With r2SCAN+SOC, we obtain for the (001) surface plane of LaIrIn2 in Cmcm, #63 (film 8.1 angstroms in thickness) a D(E) averaged from about 0.2 eV below to about 0.2 eV above EF of 0.690 states/eV per atom.

With DFT-r2SCAN, we obtain for the (11-20) surface plane of Sc4PtCu2Al in R-3m, #166 (film 6.9 angstroms in thickness) a D(E) averaged from about 0.2 eV below to about 0.2 eV above EF of 0.853 states/eV per atom.

Calculations on the (10-10) surface plane of Sc2Ni3Zn in P63/mmc, #194 (film 12.9 angstroms in thickness) with DFT-PBEsol yield a D(E) averaged from about 0.2 eV below to about 0.2 eV above EF of 0.706 states/eV per atom.

Calculations on the (100) surface plane of CaCo2As2 in P4/nmm, #129 (film 4.0 angstroms in thickness) with DFT-PBEsol yield a D(E) averaged from about 0.2 eV below to about 0.2 eV above EF of 0.908 states/eV per atom, a near-EF spin polarization of -34.80 % and a largest atomic spin magnetic moment of 1.098 Bohr magnetons.

With DFT-r2SCAN, we obtain for the (001) surface plane of AuCuIn in I4/mmm, #139 (film 6.8 angstroms in thickness) a D(E) averaged from about 0.2 eV below to about 0.2 eV above EF of 0.453 states/eV per atom.

Calculations on the (010) surface of Ca2YAu3 in Cmmm (7.6 Å film) with v2-sregTM yield a D(E) averaged from about 0.2 eV below to about 0.2 eV above EF of 0.686 states/eV per atom.

With SOGGA, we obtain for the (001) surface plane of YbNiGa in Pnma, #62 (film 14.7 angstroms in thickness) a D(E) averaged from about 0.2 eV below to about 0.2 eV above EF of 0.633 states/eV per atom.

Calculations on the (100) surface plane of ZrNb2C2 in Immm, #71 (film 4.8 angstroms in thickness) with BEEF-vdW yield a D(E) averaged from about 0.2 eV below to about 0.2 eV above EF of 0.796 states/eV per atom.

With DFT-PBEsol, we obtain for the (110) surface plane of NbRh in P21/m, #11 (film 9.5 angstroms in thickness) a D(E) averaged from about 0.2 eV below to about 0.2 eV above EF of 0.962 states/eV per atom.

With DFT (LDA), we obtain for a (10-10)-oriented slab of MgSc3In2 (thickness ≈ 9 Å, indexed as {211} in the underlying cubic cell) a D(E) averaged from about 0.2 eV below to about 0.2 eV above EF of 1.116 states/eV per atom.

With DFT (LDA), we obtain for the (110) surface of Ti8C3N2 in C2/m (15.4 Å film) a D(E) averaged from about 0.2 eV below to about 0.2 eV above EF of 0.745 states/eV per atom.

With DFT-HSE06, we obtain for the (110) surface plane of YZr4Ru5 in P4/mmm, #123 (film 6.9 angstroms in thickness) a D(E) averaged from about 0.2 eV below to about 0.2 eV above EF of 0.686 states/eV per atom.

With DFT-HSE06, we obtain for the (11-20) surface of CaVGe3 in P63/mmc (6.1 Å film) a D(E) averaged from about 0.2 eV below to about 0.2 eV above EF of 0.500 states/eV per atom.

With DFT-HSE06, we obtain for the (110) surface plane of Mg4ZrZn5 in P4/mmm, #123 (film 9.1 angstroms in thickness) a D(E) averaged from about 0.2 eV below to about 0.2 eV above EF of 0.360 states/eV per atom.

Calculations on VPt4 in I4/m, #87 with OFR2 yield a D(E) averaged from about 0.2 eV below to about 0.2 eV above EF of 1.204 states/eV per atom.

Calculations on a (110) film of PtZnIn (about 11 Å thick) with DFT-PBEsol (remark: doubtful) yield a D(E) averaged from about 0.2 eV below to about 0.2 eV above EF of 0.450 states/eV per atom.